First-principles data

β-Si3N4(0001) with 6.0 NH2 and 6.0 NH per nm², band of the twist of NH2 bonded to two Si (mixed with the Mo-N stretch of N bonded to Mo and Si; the higher in wavenumber of 2 such; one mode per cell) at the reacting site after the step N-MoF5* + NH3 → N-MoF4(NH2)* + HF (earlier: MoF6 binds at N-H and loses F as HF; one surface proton had also moved), 1.5 nm² cell by DFT (PBEsol) (remark: not checked against measurements; the product may have lower forms) -> IR intensity per cell from the dynamic dipole normal to the surface 28 km/mol
otherwise H-terminated Si(001)-(2×1) with rebonded SB steps, reaction SiH4(g) → SiH3* + H* (dissociative adsorption; SiH3 goes to the Ge atom and H to the Si atom) at two neighbouring rebonded atoms at a step's foot (bare Si and bare Ge), slab model with a 4.73 nm² lateral cell by r2SCAN+rVV10 -> d(Si–Ge) at the TS (bond formed) 3.14 Å, d(H–Si) at the TS (bond formed) 1.80 Å, d(Si–H) at the TS (bond cleaved) 1.62 Å, lower limit of the transition-state imaginary frequency 75 cm-1
monoclinic (P21/c) HfO2 with La on 6.25% of the cation sites and compensating vacancies on 1.56% of the O sites, clamped to the polar phase's (001) plane at +2% biaxial strain, in its own lowest orientation, one quasi-random Hf30La2O63 cell by r2SCAN meta-GGA (remark: not checked against measurements) -> mean static k value at fixed strain 18.9, static out-of-plane κ at fixed strain, long and twofold axes in the film plane 21.6, direction-averaged optical permittivity 4.51, minimum principal value of the static relative permittivity tensor at fixed strain 16.0, middle principal static relative permittivity at fixed strain 19.0, largest eigenvalue of the static dielectric tensor at fixed strain 21.7
formation of Cu(acac)* and O* from CuO(acac)* on the Cu(111) facet, acac: acetylacetonate by harmonic transition-state theory on RPBE//rev-vdW-DF2 (remark: the saddle has no imaginary mode on a rigid slab) -> log10 k_f(200 °C) in s⁻¹ 11.8, log10 k_f(300 °C) in s⁻¹ 12.1, log10 k_f(400 °C) in s⁻¹ 12.2, log10 of the site-normalized backward rate constant in s⁻¹ at unit coverages, 300 °C 9.2